Computed values

r2SCAN+rVV10 gives BaO₁₆P₄Sb₂ (space group R3̄, rhombohedral) a net spin moment of 0.00 μ_B/atom.
r2SCAN gives ScNiAl (space group Imma) a net spin moment of 0.00 μ_B/atom.
r2SCAN+rVV10 predicts that AsMo₄Se₂₃Ta₈ (space group P1, triclinic) has a net spin moment of 0.00 μ_B/atom.
PBEsol predicts that FeZr₃ (space group Pnma, orthorhombic) has a net spin moment of 0.00 μ_B/atom.
r2SCAN+rVV10 predicts that Te₁₆V₁₉ (space group Pm, monoclinic) has a net spin moment of 0.00 μ_B/atom.
r2SCAN+rVV10 gives BiO₄Y (space group Cmmm, orthorhombic) a net spin moment of 0.00 μ_B/atom.
HSE06 predicts that Mg₃V₂O₈ (magnesium orthovanadate) (space group R3̄m, rhombohedral) has a net spin moment of 0.00 μ_B/atom.
r2SCAN predicts that Cu₂La₂Ru (space group Cmcm, orthorhombic) has a net spin moment of 0.00 μ_B/atom.
r2SCAN+rVV10 gives CaHf₂N₃ (space group P3̄m1, trigonal) a net spin moment of 0.00 μ_B/atom.
r2SCAN gives Ba₂C₃Hf₂In₃O₂Sc₇ (space group P4mm, tetragonal) a net spin moment of 0.00 μ_B/atom.
r2SCAN+rVV10 predicts that Cs2WO3 (space group Immm) (remark: the magnetic order is undecided) has a net spin moment of 0.09 μ_B/atom.
r2SCAN predicts that NaO₈Sr₆ (space group Cm, monoclinic) (remark: the magnetic order is undecided) has a net spin moment of 0.07 μ_B/atom.
r2SCAN predicts that Ba₃Be₂O₈Sr₃ (space group P6̄, hexagonal) has a net spin moment of 0.00 μ_B/atom.
r2SCAN+rVV10 predicts that AlRhBr2Cl4 (space group C2/c) has a net spin moment of 0.00 μ_B/atom.
r2SCAN+rVV10 gives CsH₂Se₂Tl (space group I4/m, tetragonal) a net spin moment of 0.00 μ_B/atom.
r2SCAN gives PtZn₃ (space group Cm, monoclinic) a net spin moment of 0.00 μ_B/atom.
r2SCAN predicts that Ba₂Ga₈Ru₃ (space group Cmmm, orthorhombic) has a net spin moment of 0.00 μ_B/atom.
r2SCAN+rVV10 gives Bi₃In₄Te₇ (space group R3̄m, rhombohedral) a net spin moment of 0.00 μ_B/atom.
r2SCAN+D4 gives AgTe₄ThY (space group P31m, trigonal) a net spin moment of 0.00 μ_B/atom.
r2SCAN gives LiZn₄Zr₃ (space group Im3̄m, cubic) (remark: the magnetic order is undecided) a net spin moment of 0.08 μ_B/atom.
r2SCAN+rVV10 gives BiNb₂S₄ (space group R3̄m, rhombohedral) a net spin moment of 0.00 μ_B/atom.
r2SCAN gives NaCo2As2 (space group I4/mmm) a net spin moment of 0.00 μ_B/atom.
r2SCAN predicts that Ti4Ta2Sn3C4 (space group P-6m2) has a net spin moment of 0.00 μ_B/atom.
r2SCAN predicts that BFe₄Pd₅ (space group P1, triclinic) has a net spin moment of 1.30 μ_B/atom.
r2SCAN+rVV10 gives MgAlSbTe (space group Pmn21) a net spin moment of 0.00 μ_B/atom.
r2SCAN predicts that MnP-type platinum monogermanide has a net spin moment of 0.00 μ_B/atom.
r2SCANh gives full-Heusler Ru₂SiTi a net spin moment of 0.00 μ_B/atom.
r2SCAN gives BiNa₂O₆Sb (space group R3, rhombohedral) a net spin moment of 0.00 μ_B/atom.
r2SCAN+rVV10 gives GdI₂KLa₂O₄ (space group P4/mmm, tetragonal) (remark: the magnetic order is undecided) a net spin moment of 0.70 μ_B/atom.
r2SCAN predicts that MgNi₂Si₂ (space group I4/mmm, tetragonal) has a net spin moment of 0.00 μ_B/atom.
r2SCAN gives IrPdGa2 (space group Fm-3m) a net spin moment of 0.00 μ_B/atom.
r2SCAN gives BaH₆KLiSr (space group F4̄3m, cubic) a net spin moment of 0.00 μ_B/atom.